Simulation summary

crystal & space group & case & functional & remark & result & lab value \\
\hline
Ag$_{2}$V$_{3}$ & I4/mmm, no. 139 & - & DFT-PBEsol & - & elastic constant C33 167.6 GPa; elastic constant C44 64.47 GPa; Poisson's ratio (Hill average) 0.349; longitudinal speed of sound in a polycrystal 5.142 km/s; transverse speed of sound in a polycrystal 2.475 km/s; elastic Debye temperature 339.7 K & - \\
AuRh & I4$_{1}$/amd, no. 141 & lattice fixed to that of RhPt & DFT-PBEsol & - & lowest optical phonon at the zone centre (negative if imaginary) 147.4 cm⁻¹ & - \\
VWIr2 & Cmmm & - & DFT-PBEsol & - & bulk modulus 332 GPa & - \\
PbHgS$_{2}$ & P$\bar{4}$m2, no. 115 & at 1.5 gigapascals & PET-OMAD-S (machine-learned potential) & - & volume 29 Å³/atom & - \\
MgBeGe2AsP3 & P1 & - & DFT (r2SCAN) & - & hole mass (harmonic mean over directions) 0.299 m_e; shear modulus (Hill average) 45.54 GPa; Young's modulus (Hill average) 114.0 GPa; highest zone-centre vibration of the computed cell 518.9 cm⁻¹; energy of mixing from MgBeGe2P4 and MgBeGe2As4 in the I-4 structure 2.611 meV/atom; Poisson's ratio (Hill average) 0.251 & - \\
MgYNO & P4/mmm & - & hybrid DFT (HSE06) & - & density 4.732 g/cm³; mean distance to the nearest neighbour 2.249 Å; lattice constant a 3.343 Å; lattice constant c 4.498 Å; mean distance from the Y site to its 6 nearest neighbours 2.325 Å & - \\
GaHg$_{2}$CuSe$_{4}$ & I$\bar{4}$2m, no. 121 & - & DFT (r2SCAN) & - & lowest optical phonon at the zone centre (negative if imaginary) 32.02 cm⁻¹ & - \\
RuCaSrBaO$_{6}$ & I$\bar{4}$, no. 82 & - & DFT-PBEsol & doubtful: the cell and its end members may not have kept one structure & energy of mixing from Ba2CaRuO6 and Sr2CaRuO6 in the I4/m structure 6.320 meV/atom & - \\
AlMo$_{2}$ & P$\bar{3}$m1, no. 164 & - & DFT (r2SCAN) & - & density of states within about 0.4 eV of the Fermi level 0.473 states/eV per atom; highest zone-centre vibration of the computed cell 371.8 cm⁻¹ & - \\
SrCaSc2N2O2 & Pm & - & DFT (r2SCAN) & - & volume 17 Å³/atom & - \\
kesterite ZnAg$_{2}$SiSe$_{4}$ & - & - & hybrid DFT (HSE06) & - & mean electron effective mass 0.15 m_e & - \\
ZnMnBaF$_{6}$ & P312, no. 149 & - & PBEsol+SOC & - & largest spin moment on one atom 4.549 μB; largest orbital moment on one atom, in size 0.000 μB & - \\
HfZrBa$_{2}$O$_{6}$ & P4/mmm, no. 123 & - & hybrid DFT (HSE06) & - & density 7.262 g/cm³; mean distance to the nearest neighbour 2.263 Å; lattice constant a 4.183 Å; lattice constant c 8.368 Å; mean distance from the Hf site to its 6 nearest neighbours 2.090 Å & - \\
Ge2S2SeTe & P3m1 & - & r2SCAN+rVV10 & - & density of states within about 0.2 eV of the Fermi level 0.417 states/eV per atom & - \\
ZrNbW2Ge2 & P4mm & - & hybrid DFT (HSE06) & doubtful: the cell is unstable against strain in DFT & elastic constant C11 210.8 GPa; elastic constant C12 273.0 GPa; elastic constant C13 124.5 GPa; elastic constant C33 388.3 GPa; elastic constant C44 86.10 GPa & - \\
ZnSiO3 & P-1 & - & HISS & - & bulk modulus 84 GPa & ZnSiO3 (ilmenite): bulk modulus 216 GPa (K' assumed 4, static compression XRD) \\